Calculations on recoil-free γ-ray resonance absorption by iridium-193 in In5Ir2Mg4 (P2/m, no. 10) with r²SCAN yield an iridium quadrupole splitting Δ of -0.80 mm/s, a principal EFG component Vzz at the Ir site of -5.09 ×10²¹ V/m² and a quadrupole asymmetry parameter for iridium of 0.36. Calculations on In2Ni3PtY2 (P3m1, no. 156) with r²SCAN yield a principal EFG component Vzz at the Pt site of -9.60 ×10²¹ V/m² and a quadrupole asymmetry parameter for platinum of 0.00. Calculations on Ca3CoO6Sc (R-3c, no. 167) with r2SCAN+U yield a polaronic hole mass of 7.1 m0. Calculations on holes in Ag2HgGeSe2S2 (Fmm2) with HSE06+SOC yield a S (300 K, doping 1e+18 cm⁻³) of 535 uV/K, a S (300 K, doping 1e+19 cm⁻³) of 343 uV/K, a S (300 K, doping 1e+20 cm⁻³) of 187 uV/K and a S (300 K, doping 1e+21 cm⁻³) of 75 uV/K. Calculations on vanadium at the Sn position in LiNbO3-type magnesium metastannate (in the growth that favours it most) with r2SCAN with HSE06 band edges yield a defect formation enthalpy with the Fermi energy at midgap of -0.19 eV. Calculations on recoil-free γ-ray resonance absorption by iridium-193 in FeIrO7Y2 (Imma, no. 74) with r²SCAN yield an iridium quadrupole splitting Δ of 2.50 mm/s, a principal EFG component Vzz at the Ir site of 15.2 ×10²¹ V/m² and a quadrupole asymmetry parameter for iridium of 0.64. With r²SCAN, we obtain for NaNd2O6Os (P21/c, no. 14) a principal EFG component Vzz at the Os site of 4.15 ×10²¹ V/m² and a quadrupole asymmetry parameter for osmium of 0.19. With G0W0 from PBE, we obtain for Ruddlesden–Popper O7Sr3Ti2 (on the r2SCAN structure) a calculated minimum direct band gap of 3.99 eV.